At the r²SCAN level, monoclinic Ni3Ti (space group C2/m, no. 12) (remark: doubtful: the average over energy may be far from the value at the Fermi level itself, and can even change the other way) shows a DOS within ~0.4 eV of E_F of 0.336 states/eV per atom.
At the r²SCAN level, orthorhombic ordered Mo0.5W2.5Al4 (space group Cmmm, no. 65) shows a DOS within ~0.4 eV of E_F of 0.630 states/eV per atom.
At the MS-PBEl level, 1T-TiSe2 shows a DOS within ~0.4 eV of E_F of 0.274 states/eV per atom.
At the r²SCAN level, the neutral In vacancy (V_In) (site 4 of 8) in trigonal In8N5As3 (space group P3m1, no. 156) (48 atoms per supercell) shows a DOS within ~0.4 eV of E_F of 0.127 states/eV per atom.